Calculated properties

rock salt MgO, (110)-oriented surface, 22.3 Å thick film by DFT (PBEsol) → calculated band gap 2.2 eV [expt.: bulk MgO (rock salt, Fm-3m): band gap 7.7 eV]
Mg<sub>4</sub>SiGe (space group R-3m, no. 166), (11-20)-oriented surface, 9.0 Å thick film by DFT (PBEsol) (remark: doubtful: it includes the strain energy of another functional's geometry) → surface energy 0.8 J/m²